Computed values

Ba₄SiGeTe₈ [Pm]
functional: HSE06
mixing energy relative to Ba₂SiTe₄ and Ba₂GeTe₄ in the P21/m structure: 0.478 meV/atom